DFT results

[r2SCAN+rVV10 shifted to the HSE06 gap] orthorhombic barium gallium arsenide (Ba3GaAs3) (Cmce): calculated E_onset − E_g = 0.15 eV, threshold energy for direct absorption of 10 per micrometer = 1.94 eV, direct optical absorption coefficient α at λ = 589 nm = 15 per μm, ideal PCE at 0.5 μm absorber thickness (direct transitions only) = 27.9 %
[r2SCAN+U shifted to the HSE06 gap] MnCr2VO6 (P1): calculated E_onset − E_g = 0.20 eV, threshold energy for direct absorption of 10 per micrometer = 2.07 eV, direct optical absorption coefficient α at λ = 589 nm = 11 per μm, ideal PCE at 0.5 μm absorber thickness (direct transitions only) = 21.0 %